DFT results

According to r²SCAN, CaCu2GaSi (Imm2) has a cell volume per atom of 17 Å³ per atom. According to r²SCAN, YPdCu (P-6m2, #187) has a closest Pd–Cu contact distance of 2.49 angstrom and a closest Y–Pd contact distance of 3.06 angstrom. According to r²SCAN, ScRhSi2 (Pnma) has an optical dielectric constant (real part, 633 nm) of 18 and an imaginary part of the relative permittivity at 633 nm of 20. According to r²SCAN, Cr2RuN (R3m) has a mean atoms-in-molecules (AIM) basin volume for Cr of 9.1 Å^3, a mean atoms-in-molecules (AIM) basin volume for Ru of 16.4 Å^3 and a mean atoms-in-molecules (AIM) basin volume for N of 9.0 Å^3. At the r²SCAN level, BaCa<sub>2</sub>O<sub>3</sub> (P-3m1, #164) shows a bandgap pressure coefficient α<sub>P</sub> of -17.8 meV/GPa, a calculated dE_g/d ln V of 1.73 eV, a calculated a<sub>V</sub> (lowest direct gap) of 2.03 eV and an incompressibility K of 97.6 GPa. According to r²SCAN, Au<sub>2</sub>Zn (Cmcm, #63) has an average interband ε₂ between 800 and 2500 nm of 38. According to r²SCAN, Li3IrO4 (C2/m) has a magnetization M of 0.0 μ_B/atom. At the GW (G0W0 from r²SCAN) level, Pb4ZrTi3O12 (I4mm) shows a calculated band gap of 3.5 eV. According to r²SCAN+rVV10, YInBi2 (P4/mmm) has an Y 4d projected DOS at the Fermi level (states/eV per Y atom) of 0.59, an In 5s projected DOS at the Fermi level (states/eV per In atom) of 0.18, an In 5p projected DOS at the Fermi level (states/eV per In atom) of 0.30, a Bi 6s projected DOS at the Fermi level (states/eV per Bi atom) of 0.030 and a Bi 6p projected DOS at the Fermi level (states/eV per Bi atom) of 0.51. According to r²SCAN, Na<sub>3</sub>OsH<sub>7</sub> (P4<sub>2</sub>/mnm, #136) has a mean net atomic charge of Na from Bader analysis of 0.85 e, a mean net atomic charge of Os from Bader analysis of 0.38 e and a mean net atomic charge of H from Bader analysis of -0.42 e. According to r²SCAN, GeNb<sub>4</sub>Se<sub>8</sub> (P6<sub>3</sub>/mmc, #194) has an optical dielectric constant (real part, 633 nm) of 14 and an imaginary part of the relative permittivity at 633 nm of 7.1. According to r²SCAN, Na<sub>3</sub>Ho<sub>3</sub>HfS<sub>8</sub> (R-3m, #166) has a formation energy per atom of -2.1 eV atom⁻¹. According to r²SCAN shifted to the HSE06 gap, Rb<sub>2</sub>PaNpO<sub>6</sub> (P4/mmm, #123) has a refractive index n (λ → ∞) of 1.99, a clamped-ion dielectric permittivity ε(∞) of 3.95, a refractive index at 589 nm of 2.03, a long-wavelength birefringence of 0.004, a birefringence at 589 nm of 0.002 and a constringence of 31. At the r²SCAN level, Sc8Cu2Ag (C2/m) shows an EFG V<sub>zz</sub> (Cu) of -2.59 ×10²¹ V/m², an asymmetry parameter of the electric field gradient at Cu of 0.87, a magnitude of C<sub>Q</sub>(Cu) of 13.8 MHz, a highest nuclear quadrupole resonance frequency of copper of 7.72 MHz, an EFG V<sub>zz</sub> (Ag) of -2.26 ×10²¹ V/m² and an asymmetry parameter of the electric field gradient at Ag of 0.84. According to r²SCAN, Rb4SnO4 (P-1) has an elastic constant C<sub>24</sub> of 3.5 GPa, an elastic constant C<sub>25</sub> of 5.0 GPa, an elastic constant C<sub>26</sub> of 1.8 GPa, an elastic constant C<sub>34</sub> of -4.2 GPa, an elastic constant C<sub>35</sub> of 0.4 GPa and an elastic constant C<sub>36</sub> of 2.3 GPa. At the r²SCAN level, Y<sub>2</sub>Ni<sub>3</sub>RhAs<sub>4</sub> (P-4m2, #115) shows a cell volume per atom of 16 Å³ per atom.